DFT results

A neutral O-site vacancy (V_O) in anatase (TiO2) (supercell of 30 atoms, under oxygen-rich conditions) was studied in SevenNet-l3i5 (machine-learned potential), where its defect formation energy equals 4.53 eV.

Within PBE+D3(BJ), ordered W1.5Mo0.5SO3 in Cm, No. 8 is found to have a calculated energy band gap of 0.84 eV.